DFT results

Task: estimate the NEVPT2 result for cryolite-type Na3GaF6.
Answer: ⁴A2→⁴T2 transition energy of Cr³⁺ 2.06 eV and position of the Cr³⁺ ⁴T_1(⁴F) absorption band 3.10 eV

Task: estimate the NEVPT2 result for In2Ge3Te3O18 in P321.
Answer: ⁴A2→⁴T2 transition energy of Cr³⁺ 1.40 eV and position of the Cr³⁺ ⁴T_1(⁴F) absorption band 2.26 eV

Q: What does NEVPT2 give for Al1 B3 Ca1 O7 in Cmme, No. 67?
A: The ⁴A2→⁴T2 transition energy of Cr³⁺ is 2.16 eV and the position of the Cr³⁺ ⁴T_1(⁴F) absorption band is 3.42 eV.